Computed values

formula, symmetry, method, B_0 [GPa]
P4S10 (phosphorus pentasulfide), "R3, no. 146", r2SCAN+rVV10, 6
H30Li6Mn5Nb4, "Imm2, no. 44", r2SCAN, 97
CoNiS3Se, "P2_1, no. 4", r2SCAN, 97
Co2Cu2Pt, "Cmmm, no. 65", r2SCAN, 201
Ti2V3N5, C2/m, r2SCAN, 270
NaNi4O8, "C2/m, no. 12", r2SCAN, 147
AgAl3As2Se2, "P-4m2, no. 115", r2SCAN, 66
AlFeGa, "I4mm, no. 107", r2SCAN, 123